Calculations on magnesium iron oxide (Mg$_{26}$FeO$_{27}$) (Fm$\bar{3}$m, No. 225) with r2SCAN (remark: the magnetic order is undecided) yield a largest atomic moment of 3.38 μB and a magnetisation of 0.09 T.
Calculations on a (100) slab of inverse perovskite Ba$_{3}$PbO (Pm$\bar{3}$m, No. 221) with r2SCAN+rVV10 yield a surface energy of 0.74 J/m².
Calculations on yttrium aluminum chloride (YAlCl) (P$\bar{3}$m1, No. 164) with r2SCAN+rVV10 yield a density of 3.36 g/cm³, an energy above competing phases of 100 meV/atom, a cohesive energy of 4.55 eV/atom and a states at Fermi level of 0.30 per eV per atom.
Calculations on a (100) slab of antiperovskite Ba$_{3}$SnO (Pm$\bar{3}$m, No. 221) with r2SCAN+rVV10 yield a surface energy of 0.77 J/m².
Calculations on the Sc-Au compound Sc$_{2}$Au$_{3}$ (I4/mmm, No. 139) with r2SCAN yield a volume of 18.8 Å³ per atom.
Calculations on a (201) slab of Sc-Au compound Sc$_{2}$Au (Pnma, No. 62) with r2SCAN yield a surface energy of 1.49 J/m².
Calculations on BaGaGeH (P3m1, No. 156) with r2SCAN+rVV10 yield an energy of formation of -0.64 eV per atom.
Calculations on a neutral O vacancy in wolframite-type ScTaO4 (P2/c) (O-rich) with r2SCAN yield a defect formation energy of 6.57 eV.